Formula & Space group & Functional & rms thermal displacement of Sr atoms parallel to c at 298 K [Å] & Sr RMS displacement ⊥ c at 298 K [Å] & rms thermal displacement of La atoms parallel to c at 298 K [Å] & La RMS displacement ⊥ c at 298 K [Å] & rms thermal displacement of As atoms parallel to c at 298 K [Å] & As RMS displacement ⊥ c at 298 K [Å] \\
\hline
SrLaAsTe & R3m & r2SCAN+rVV10 & 0.095 & 0.100 & 0.091 & 0.087 & 0.095 & 0.089 \\